First-principles data

## W8Ru (space group I4/mmm)
r2SCAN+SOC results
mean density of states in a window of roughly ±0.2 eV centred on EF: 0.691 states/eV per atom